Simulation summary

Q: What does MN15-L give for PtSbAs (P2_13)?
A: The lowest photon energy hν with α ≥ 10 μm⁻¹ is 0.974 eV, the reflectivity at 589 nm is 53.97 %, the refractive index at 589 nm is 5.272, the imaginary refractive index (589 nm) is 2.545, the refractive index at 193 nm is 1.566 and the imaginary refractive index (193 nm) is 2.321.

Q: What does HSE give for a (10-11)-oriented surface of HfCo6Si6 (P6/mmm) (3.7 Å slab) (remark: doubtful: it includes the strain energy of another functional's geometry)?
A: The surface formation energy is 2.3 J/m².

Task: estimate the r²SCAN result for an Al-on-Si substitution in MnCo2Si (P4/mmm) (site fraction 1/8).
Answer: DOS near E_F (about ±0.4 eV) 0.330 states/eV per atom, spin polarization near E_F 84.12 %, total magnetization of the cell 39 μB and maximum local spin moment 3.160 μB

Q: What does r²SCAN give for the (110) surface of V4Ru3Co (P4/mmm) (10.5 Å film) (remark: doubtful)?
A: The surface formation energy is 2.6 J/m².

Q: What does HSE give for a (100)-oriented surface of RhAsTe (Pca2_1) (9.2 Å slab)?
A: The CBM depth below vacuum is 4.7 eV.

Task: estimate the r²SCAN result for a neutral Fe-on-Cu antisite defect in FePtCu (Imm2) (27-atom supercell, elemental reference states).
Answer: E_form 0.2 eV

Task: estimate the r²SCAN+D3(BJ) result for a sheet of ZrSn2SSe5 (Cm) (thickness 1 layer).
Answer: CBM depth below vacuum 5.5 eV

Q: What does HSE give for MgYLuNi9 (R3m)?
A: The V/N is 14 Å³/atom.

Q: What does rev-vdW-DF2 give for Cl substituting for N in BaPdN (P42/mmc) (1 in 8) (remark: doubtful: it includes the strain energy of another functional's geometry)?
A: The substitution energy E_sub is -0.8 eV.

Task: estimate the BEEF-vdW result for a Cl-on-Se substitution in rock-salt scandium monoselenide (site fraction 1/16).
Answer: DOS near E_F (about ±0.4 eV) 0.707 states/eV per atom

Q: What does HISS give for the (100) surface of InGaSSe (Pmn21) (5.8 Å film)?
A: The ionisation energy is 6.3 eV.

Q: What does PET-OMat-S (machine-learned potential) give for a Na-on-Sr substitution in SrGaSi (I4_1md) (site fraction 1/10)?
A: The substitution energy E_sub is 1.5 eV.